Ag2Al (P21/m) | r2SCAN | silver 4d density of states at the Fermi energy per eV per silver atom: 0.044 | aluminum 3p density of states at the Fermi energy per eV per aluminum atom: 0.34